First-principles data

Hg2As3I [C2/c], (001) surface, 12.5 Å film by DFT-PBE → surface energy γ 0.42 J/m^2